Simulation summary

α-SnSe, nanosheet, 1 layer thick | DFT (LDA) | calculated direct gap Eg,dir 1.129 eV; vs measured: bulk SnSe (orthorhombic, Pnma): smallest direct gap = 1.2 eV (300 K)
ordered Hg₀.₄Zn₀.₆Se₀.₄Te₀.₆ (R3m) | PET-OMAD-S (machine-learned potential) | Voigt–Reuss–Hill shear modulus 18.67 GPa | Hill Young's modulus EH 49.70 GPa | elastic constant C11 78.82 GPa | elastic constant C12 35.74 GPa | elastic constant C13 31.07 GPa | elastic constant C33 86.88 GPa
Mn2Fe2NiPd2 (I4mm) | MACE-MPA-0 (machine-learned potential) | bulk modulus B0 121 GPa
YHBrI (P3̄m1), nanosheet, 2 layers thick | DFT (LDA) | calculated band gap 3.1 eV
Sc₂IrInO₈ (Cmmm), neutral O monovacancy (V_{O}) (next to 1 In and 2 Sc), 24-atom supercell, referenced to the pure elements | r2SCAN+D3(BJ)-ATM | defect formation enthalpy ΔHf 1.3 eV
CaZnP (001) surface (C2/m), t_film = 12.5 Å | LDA+U (remark: doubtful: it includes the strain energy of another functional's geometry) | specific surface energy 0.6 J/m^2
Rh₈In (100) surface (I4/mmm), t_film = 8.1 Å | DFT-PBEsol | near-Fermi-level density of states (DOS, window half-width ≈ 0.2 eV) 1.778 states/eV per atom
YScMn₂CSi₂ (010) surface (Cm), t_film = 5.5 Å | DFT-HSE06 | near-Fermi-level density of states (DOS, window half-width ≈ 0.2 eV) 0.383 states/eV per atom | spin polarization P close to the Fermi level 10.50 % | largest single-site spin moment (m_max) 3.294 μB
La₂ZnSi (010) surface (P2₁/m), t_film = 10.3 Å | DFT-HSE06 | calculated band gap 0.0 eV
SrPdF₆ (R3̄), S replacing F (S_{F}), 1 in every 24 substituted | SevenNet-l3i5 (machine-learned potential) | substitution energy E_sub 3.0 eV
Na₃Li₂RuO₄ (C2) | HSE03 | calculated band gap 2.7 eV
Pd₂AgZn (Fm3̄m), neutral Pd-on-Ag antisite defect (Pd_{Ag}), supercell of 32 atoms | DFT-r2SCAN | near-Fermi-level density of states (DOS, window half-width ≈ 0.4 eV) 0.235 states/eV per atom